First-principles data

La–Tl pair (neutral atoms, isolated), lowest electronic state found, relative to the separate atoms | scalar-relativistic r2SCAN (remark: not checked against measurements) | V(r = 0.4 Å) 9500.5 eV | V(r = 0.45 Å) 6674.0 eV | V(r = 0.5 Å) 4842.4 eV | V(r = 0.6 Å) 2671.5 eV | V(r = 0.7 Å) 1545.6 eV | V(r = 0.8 Å) 941.7 eV
Cl–Au pair (neutral atoms, isolated), lowest electronic state found, relative to the separate atoms | scalar-relativistic CCSD(T) (remark: not checked against measurements) | V(r = 1.1 Å) 86.80 eV | V(r = 1.2 Å) 54.59 eV | V(r = 1.3 Å) 34.00 eV | V(r = 1.4 Å) 20.56 eV | V(r = 1.5 Å) 11.72 eV | V(r = 1.6 Å) 5.944 eV
N–Ru pair (neutral atoms, isolated), lowest electronic state found, relative to the separate atoms | scalar-relativistic r2SCAN (remark: not checked against measurements) | V(r = 1 Å) 27.24 eV | V(r = 1.1 Å) 12.13 eV | V(r = 1.2 Å) 3.537 eV | V(r = 1.3 Å) -1.223 eV | V(r = 1.4 Å) -3.631 eV
Mg–Mn pair (neutral atoms, isolated), lowest electronic state found, relative to the separate atoms | scalar-relativistic PBE0 (remark: not checked against measurements) | V(r = 2.8 Å) 0.100 eV | V(r = 3 Å) -0.046 eV
an isolated pair of neutral H and He atoms, lowest electronic state found, relative to the separate atoms | scalar-relativistic MP2 (remark: not checked against measurements) | V(r = 0.6 Å) 6.400 eV | V(r = 0.7 Å) 4.722 eV | V(r = 0.8 Å) 3.562 eV | V(r = 0.9 Å) 2.704 eV | V(r = 1 Å) 2.051 eV | V(r = 1.1 Å) 1.551 eV
La–Ir pair (neutral atoms, isolated), lowest electronic state found, relative to the separate atoms | scalar-relativistic Hartree-Fock (remark: not checked against measurements) | V(r = 0.4 Å) 9064.9 eV | V(r = 0.45 Å) 6322.4 eV | V(r = 0.5 Å) 4563.2 eV | V(r = 0.6 Å) 2524.7 eV | V(r = 0.7 Å) 1451.5 eV | V(r = 0.8 Å) 870.3 eV
C–Lu pair (neutral atoms, isolated), lowest electronic state found, relative to the separate atoms | scalar-relativistic Hartree-Fock (remark: not checked against measurements) | V(r = 0.5 Å) 650.1 eV | V(r = 0.6 Å) 363.1 eV | V(r = 0.7 Å) 209.7 eV | V(r = 0.8 Å) 121.6 eV | V(r = 0.9 Å) 70.76 eV | V(r = 1 Å) 41.64 eV
He–Y pair (neutral atoms, isolated), lowest electronic state found, relative to the separate atoms | scalar-relativistic PBE0 (remark: not checked against measurements) | V(r = 3.5 Å) 0.033 eV
an isolated pair of neutral Be and Bi atoms, lowest electronic state found, relative to the separate atoms | scalar-relativistic PBE0 (remark: not checked against measurements) | V(r = 0.45 Å) 779.7 eV | V(r = 0.5 Å) 583.7 eV | V(r = 0.6 Å) 344.6 eV | V(r = 0.7 Å) 208.1 eV
Ru–Pt pair (neutral atoms, isolated), lowest electronic state found, relative to the separate atoms | scalar-relativistic PBE0 (remark: not checked against measurements; lacks spin-orbit coupling, which matters here) | V(r = 1.8 Å) 1.757 eV | V(r = 2 Å) -2.008 eV | V(r = 2.2 Å) -3.066 eV
P–Tc pair (neutral atoms, isolated), lowest electronic state found, relative to the separate atoms | scalar-relativistic r2SCAN (remark: not checked against measurements; r2SCAN's free Tc atom has a configuration that isn't the lowest in CCSD(T)) | V(r = 0.9 Å) 166.9 eV | V(r = 1 Å) 103.1 eV | V(r = 1.1 Å) 63.26 eV | V(r = 1.2 Å) 39.00 eV | V(r = 1.3 Å) 23.50 eV | V(r = 1.4 Å) 13.22 eV
Pb–Bi pair (neutral atoms, isolated), lowest electronic state found, relative to the separate atoms | scalar-relativistic Hartree-Fock (remark: not checked against measurements) | V(r = 1 Å) 464.3 eV | V(r = 1.1 Å) 298.2 eV
an isolated pair of neutral Sb and Pb atoms, lowest electronic state found, relative to the separate atoms | scalar-relativistic LDA (remark: not checked against measurements; lacks spin-orbit coupling, which matters here) | V(r = 1.2 Å) 146.4 eV | V(r = 1.3 Å) 94.25 eV | V(r = 1.4 Å) 60.87 eV | V(r = 1.5 Å) 39.15 eV | V(r = 1.6 Å) 24.80 eV | V(r = 1.8 Å) 8.720 eV
Ru–Pd pair (neutral atoms, isolated), lowest electronic state found, relative to the separate atoms | scalar-relativistic Hartree-Fock (remark: not checked against measurements) | V(r = 1.4 Å) 33.05 eV | V(r = 1.5 Å) 21.90 eV | V(r = 1.6 Å) 14.73 eV | V(r = 1.8 Å) 5.974 eV | V(r = 2 Å) 2.188 eV | V(r = 2.2 Å) 0.687 eV
an isolated pair of neutral Cr and Co atoms, lowest electronic state found, relative to the separate atoms | scalar-relativistic CCSD(T) (remark: not checked against measurements) | V(r = 0.6 Å) 551.9 eV | V(r = 0.7 Å) 297.9 eV | V(r = 0.8 Å) 170.1 eV | V(r = 0.9 Å) 99.03 eV | V(r = 1 Å) 57.26 eV | V(r = 1.1 Å) 32.29 eV
H–K pair (neutral atoms, isolated), lowest electronic state found, relative to the separate atoms | scalar-relativistic CCSD(T) (remark: not checked against measurements; less sure, as one determinant describes the pair poorly) | V(r = 0.25 Å) 335.3 eV
O–Ti pair (neutral atoms, isolated), lowest electronic state found, relative to the separate atoms | scalar-relativistic r2SCAN (remark: not checked against measurements; r2SCAN's free Ti atom has a configuration that isn't the lowest in CCSD(T)) | V(r = 0.7 Å) 121.5 eV | V(r = 0.8 Å) 65.07 eV | V(r = 0.9 Å) 34.73 eV | V(r = 1 Å) 17.57 eV | V(r = 1.1 Å) 7.165 eV | V(r = 1.2 Å) 0.584 eV
Rh–Cd pair (neutral atoms, isolated), lowest electronic state found, relative to the separate atoms | scalar-relativistic LDA (remark: not checked against measurements) | V(r = 1.4 Å) 39.17 eV | V(r = 1.5 Å) 24.71 eV | V(r = 1.6 Å) 15.19 eV | V(r = 1.8 Å) 4.877 eV | V(r = 2 Å) 0.541 eV | V(r = 2.2 Å) -1.220 eV
Ar–Mn pair (neutral atoms, isolated), lowest electronic state found, relative to the separate atoms | scalar-relativistic CCSD(T) (remark: not checked against measurements) | V(r = 2 Å) 2.382 eV | V(r = 2.2 Å) 1.403 eV | V(r = 2.4 Å) 0.874 eV | V(r = 2.6 Å) 0.557 eV | V(r = 2.8 Å) 0.354 eV | V(r = 3 Å) 0.220 eV
Br–Y pair (neutral atoms, isolated), lowest electronic state found, relative to the separate atoms | scalar-relativistic Hartree-Fock (remark: not checked against measurements) | V(r = 2.2 Å) -2.244 eV
Sn–Pt pair (neutral atoms, isolated), lowest electronic state found, relative to the separate atoms | scalar-relativistic Hartree-Fock (remark: not checked against measurements; lacks spin-orbit coupling, which matters here) | V(r = 1.1 Å) 205.6 eV | V(r = 1.2 Å) 134.0 eV | V(r = 1.3 Å) 87.65 eV | V(r = 1.4 Å) 56.81 eV | V(r = 1.5 Å) 36.32 eV | V(r = 1.6 Å) 22.67 eV
an isolated pair of neutral Fe and Cs atoms, lowest electronic state found, relative to the separate atoms | scalar-relativistic MP2 (remark: not checked against measurements; far from CCSD(T), as second order isn't enough) | V(r = 1.4 Å) 24.50 eV | V(r = 1.5 Å) 14.75 eV | V(r = 1.6 Å) 8.813 eV
N–Pd pair (neutral atoms, isolated), lowest electronic state found, relative to the separate atoms | scalar-relativistic LDA (remark: not checked against measurements) | V(r = 0.45 Å) 883.6 eV | V(r = 0.5 Å) 656.2 eV | V(r = 0.6 Å) 359.2 eV | V(r = 0.7 Å) 195.4 eV | V(r = 0.8 Å) 108.0 eV | V(r = 0.9 Å) 60.56 eV
an isolated pair of neutral Kr and Ba atoms, lowest electronic state found, relative to the separate atoms | scalar-relativistic r2SCAN (remark: not checked against measurements) | V(r = 2.4 Å) 2.558 eV | V(r = 2.6 Å) 1.304 eV | V(r = 2.8 Å) 0.678 eV | V(r = 3 Å) 0.376 eV | V(r = 3.25 Å) 0.209 eV | V(r = 3.5 Å) 0.138 eV
In–I pair (neutral atoms, isolated), lowest electronic state found, relative to the separate atoms | scalar-relativistic Hartree-Fock (remark: not checked against measurements) | V(r = 0.35 Å) 9502.2 eV | V(r = 0.4 Å) 6641.4 eV | V(r = 0.45 Å) 4830.3 eV | V(r = 0.5 Å) 3590.5 eV | V(r = 0.6 Å) 2040.6 eV | V(r = 0.7 Å) 1200.0 eV
Nb–In pair (neutral atoms, isolated), lowest electronic state found, relative to the separate atoms | scalar-relativistic CCSD(T) (remark: not checked against measurements) | V(r = 0.9 Å) 356.5 eV | V(r = 1 Å) 226.7 eV | V(r = 1.1 Å) 149.0 eV | V(r = 1.2 Å) 100.0 eV | V(r = 1.3 Å) 67.55 eV | V(r = 1.4 Å) 45.55 eV
Ne–Fe pair (neutral atoms, isolated), lowest electronic state found, relative to the separate atoms | scalar-relativistic LDA (remark: not checked against measurements) | V(r = 2.8 Å) -0.024 eV
La–Hg pair (neutral atoms, isolated), lowest electronic state found, relative to the separate atoms | scalar-relativistic ωB97M-V (remark: not checked against measurements) | V(r = 1.5 Å) 44.69 eV | V(r = 1.6 Å) 30.83 eV | V(r = 1.8 Å) 14.99 eV | V(r = 2 Å) 7.289 eV | V(r = 2.2 Å) 3.425 eV | V(r = 2.4 Å) 1.466 eV
an isolated pair of neutral In and Ir atoms, lowest electronic state found, relative to the separate atoms | scalar-relativistic PBE0 (remark: not checked against measurements) | V(r = 0.4 Å) 8287.7 eV | V(r = 0.45 Å) 5748.3 eV | V(r = 0.5 Å) 4114.9 eV | V(r = 0.6 Å) 2259.7 eV | V(r = 0.7 Å) 1294.7 eV | V(r = 0.8 Å) 759.4 eV
F–Zn pair (neutral atoms, isolated), lowest electronic state found, relative to the separate atoms | scalar-relativistic PBE0 (remark: not checked against measurements) | V(r = 0.45 Å) 718.4 eV | V(r = 0.5 Å) 517.8 eV | V(r = 0.6 Å) 287.1 eV | V(r = 0.7 Å) 169.7 eV | V(r = 0.8 Å) 103.3 eV | V(r = 0.9 Å) 61.64 eV
Sc–Re pair (neutral atoms, isolated), lowest electronic state found, relative to the separate atoms | scalar-relativistic ωB97M-V (remark: not checked against measurements) | V(r = 0.3 Å) 8893.7 eV | V(r = 0.35 Å) 5942.0 eV | V(r = 0.4 Å) 4070.8 eV | V(r = 0.45 Å) 2847.6 eV | V(r = 0.5 Å) 2042.7 eV | V(r = 0.6 Å) 1122.0 eV
Ca–Cu pair (neutral atoms, isolated), lowest electronic state found, relative to the separate atoms | scalar-relativistic ωB97M-V (remark: not checked against measurements) | V(r = 0.5 Å) 1082.2 eV | V(r = 0.6 Å) 563.9 eV | V(r = 0.7 Å) 312.1 eV | V(r = 0.8 Å) 185.1 eV | V(r = 0.9 Å) 115.4 eV | V(r = 1 Å) 73.54 eV